Simulation summary

HSE06 run on monoclinic ZrO2 (space group P21/c), pair made of a substitutional Al impurity at the Zr site and H in an interstitial position (Al(Zr)–H(i)), charge -1, spin 1/2, about C1 symmetry, nucleus: Zr with 7 O at 2.08 to 2.41 Å, with the most spin (remark: hardly checked against measurements for such a metal; this charge is never the stable one; much of the isotropic part may be the PAW potential's error; the isotropic part is numerically unsure by about 3 MHz; the orbital term is left out, and may be large; the isotropic part lacks core polarization) finished: ⁹¹Zr hyperfine interaction tensor eigenvalue closest to zero = 43.9 MHz, A(⁹¹Zr) principal value (middle in magnitude) = 66.7 MHz, largest-magnitude principal value of the ⁹¹Zr hyperfine tensor = 84.9 MHz